Calculated properties

crystal; symmetry; system; theory; result
palladium monotelluride (PdTe); Fm-3m; wavelength: 633, thickness: 10; PBEsol; "lowest plasma energy Ep over electric-field directions 8.65 eV; optical reflectivity at a wavelength of 633 nm 88 %; −ε′/ε″ (633 nm) 3.82; lightness index L* 90; a* value 1; b* 35"
CCr3Ge; Cmcm; wavelength: 633, thickness: 10; PBEsol; "lowest plasma energy Ep over electric-field directions 2.54 eV; ratio of the second-largest to the largest principal plasma energy 0.96; optical reflectivity at a wavelength of 633 nm 59 %; −ε′/ε″ (633 nm) 0.05; lightness index L* 79; a* value 1"